Computed values

formula & space group & case & theory & result \\
\hline
S2 Se5 Sr8 Te1 & Immm, orthorhombic & - & MACE-MPA-0+D3(BJ) (machine-learned potential) & ΔE$_f$ -2.1 eV/atom \\
Cl1 Cu1 I1 & C2/m, monoclinic & 2D slab, 2-layer & TM & calculated band gap 0.0 eV \\
MgV2Pd9 & P4/mmm & neutral Mg vacancy, 48-atom cell, from the pure elements & MACE-MPA-0 (machine-learned potential) & ΔE$_f$ 2.9 eV \\
Ga1 In2 N6 Sc3 & Pm, monoclinic & Cd dopant on a Sc site (site 3 of 3), 1-in-12 replacement & r2SCAN+rVV10 & substitution energy 6.4 eV \\
C19 Li10 O20 P1 & Cm, monoclinic & - & r²SCAN & highest spin moment of any atom 0.137 Bohr magnetons \\
As2 In1 Rb1 Zn1 & C2/m, monoclinic & (100)-oriented surface, d$_{slab}$ = 20.2 Å & HISS & electron affinity χ 3.0 eV \\
Hf1 S2 Se4 Sn2 & - & neutral Se vacancy (next to 2 Hf and 1 Sn) in a sheet, supercell size: 27 atoms & HISS & calculated largest E$_g$ near the Fermi energy 1.355 eV; calculated occupied-unoccupied gap 1.355 eV \\
Ge1 Ni1 Pd1 & P4/nmm, tetragonal & - & WC & density of states within about 0.4 eV of the Fermi energy 0.226 states/eV per atom \\